PBEsol on r²SCAN+rVV10 geometries run on vacuum-separated ZrO2 (101) slab containing 8 cation layers and constructed from the monoclinic structure (space group P21/c), with 2 adsorbed H2O per face in a 42 Å² surface unit cell (remark: not checked against measurements) finished: E_rel w.r.t. monoclinic P21/c bulk and H2O(g) at 0 K = 90.1 meV per cation
PBEsol on r²SCAN+rVV10 geometries run on free-standing (010) slab of nonpolar orthorhombic (Pbcn) HfO2 with 6 cation layers, hkl in the 4.9 × 5.7 × 5.2 Å cell setting, 1 H2O/25 Å² adsorbed on each face (remark: not checked against measurements; it may have no barrier to the lower form; only metastable) finished: E_rel w.r.t. monoclinic P21/c bulk and H2O(g) at 0 K = 272.9 meV per cation